Simulation summary

When phosphorus at an interstitial site (P_i) in PZT 50/50 (Pb2ZrTiO6) [R3m] is calculated with r²SCAN, the QTAIM charge of the P atom with the defect in the +5 charge state is 3.29 e, the QTAIM charge of the P atom with the defect in the +3 charge state is 2.51 e and the QTAIM charge of the P atom with the defect in the -1 charge state is 0.05 e.
We ran r²SCAN on diffusion of zinc-site aluminum via zinc vacancies in wurtzite zinc(II) oxide [P63mc] (path: the lowest for long-range travel within one plane, charge -1) (remark: a rival form or path lies close; not checked against measurements) and found that its volume of migration, defined as +∂Em/∂p is -4.8 Å^3, its dE_m/dε for in-plane biaxial strain, (001) plane (ε > 0 in tension) is 86 meV/%, its minimum strain derivative of the migration barrier over orientations, uniaxial stress along [100] (tensile strain positive) is -25 meV/% and its max. dE_m/dε over orientations (uniaxial stress ∥ [100], tensile ε > 0) is 82 meV/%.
We ran r²SCAN-D4//ωB97X-D3(BJ) on the gas-phase dissociative electron attachment e⁻ + CuCp(C2Me2) → Cu(C2Me2)⁻ (as loosely held pieces) + Cp (C2Me2: 2-butyne) (remark: not checked against measurements) and found that its thermochemical onset at 0 K is 2.94 eV.
We ran r²SCAN+rVV10 on a Pca2_1 Hf0.5Zr0.5O2(001) ferroelectric capacitor with IrAl(110) top and bottom electrodes in short circuit (8 cation planes thick, ordered alloy, CsCl-type IrAl strained to fit the film, abrupt single-domain model, polarization counted from cubic fluorite, polarized from bottom to top, with one O moved from the film's outermost layer into the electrode at the bottom interface, one per 79 Å², neutral cell, planes counted from the interface that the polarization points away from) (remark: not checked against measurements) and found that its change in band position relative to the Fermi level in cation plane 7 on introducing the defect is -0.09 eV and its change in band position relative to the Fermi level in cation plane 8 on introducing the defect is -0.05 eV.
When anatase TiO2 ((001) film clamped to the lattice of CaRuO3, space group I41/amd, the ideal anatase cell's axes a ≤ b, single domain at 0 K and fixed strain) is calculated with r²SCAN+rVV10 with PBEsol's Born charges and ε∞ (remark: this method missed its lab check), the mean static relative permittivity is 60.8, the out-of-plane static κ is 27.3, the static dielectric tensor component εaa is 77.6, the static relative permittivity along the b axis is 77.6 and the static εr along c is 27.3.
We ran HSE06 on r²SCAN geometries on an O atom (bonded to 2 Ga and 2 Zn at 1.87 to 2.11 Å) in InGaZnO4 (amorphous, quench rate = 3 K/ps) (quenched structure 1, no defects) (remark: such values missed their lab check; a learned potential made the glass) and found that its NQCC C_Q for ¹⁷O is 4.97 MHz.
When the reaction Si-CH3 + HF → Si-F + CH4 of one molecule with one Si-CH3 bond in OSG (SiCOH) with one methyl group per three Si atoms (modeled as Si30C10O55H30) (one bond chosen as representative, 1.83 Å long, coordination 3 O + 1 C at the attacked Si and 3 H + 1 Si at the leaving C, angles to the bond at that C 110°, 110°, 112°) is calculated with r²SCAN+rVV10 (remark: not checked against measurements; the glass is a bond-switching model), the reactant complex energy with respect to the isolated molecule and the empty glass is -0.45 eV.
When an unsupported 6-cation-layer HfO2 (100) slab cleaved from the antipolar Pbca phase (indexed with a = 10.0 Å, b = 5.2 Å, c = 5.0 Å, (1×2) surface cell, unpassivated) is calculated with r²SCAN+rVV10 (remark: the same calculation in HSE06 missed its lab check; the k-mesh can miss a band edge), the bulk-referenced ionization potential (average of the two surfaces) is 7.97 eV.
When gaseous SiF3CH3 (10 Pa partial pressure, N2 buffer gas at 100 Pa) is calculated with unimolecular rate theory on r²SCAN-D4//PBE0-D3(BJ) (remark: the same calculation in ωB97M-V missed its lab check on main-group rates), the log10 of the upper limit to the total single-step unimolecular decomposition rate in s⁻¹ at 100 °C is -37.2, the log10 of the upper limit to the total single-step unimolecular decomposition rate in s⁻¹ at 200 °C is -25.4, the log10 of the upper limit to the total single-step unimolecular decomposition rate in s⁻¹ at 300 °C is -17.8, the log10 of the upper limit to the total single-step unimolecular decomposition rate in s⁻¹ at 400 °C is -12.4 and the temperature at which the upper bound on the total single-step unimolecular decomposition rate constant reaches 0.01 s⁻¹ is 780 °C.
We ran RPBE-D3//r²SCAN+rVV10 on SiH3(NEt2) adsorbed on Si0.5Ge0.5(100)-(2×1), with one H on each dimer atom (associative (non-dissociative) adsorption at 0.82 nm⁻²) (remark: not checked against measurements; one random arrangement of the alloy) and found that its adsorbate binding energy Eb (more negative = stronger binding) is -0.41 eV.
We ran RPBE//rev-vdW-DF2 on platinum tribromide (PtBr3) [R-3] (remark: not checked against measurements) and found that its formation energy per atom (from solid Pt and Br₂ gas) is -0.22 eV per atom.
We ran r²SCAN+rVV10//rev-vdW-DF2 on the reaction HCl* → Cl* + H* on Si-terminated C54-TiSi2(111) precovered with 8.8 Si per nm² (in-plane cell area 1.36 nm²) (remark: the same calculation in rev-vdW-DF2 missed its lab check on clean surfaces' barriers) and found that its ETS − EIS, with the adsorbed reactant as initial state is 0.39 eV, its reverse activation barrier from the separately adsorbed products is 1.53 eV, its transition-state energy referenced to the vapor-phase reactant is 0.15 eV and its change in apparent activation energy relative to the clean surface, both measured from the gas phase is 0.30 eV.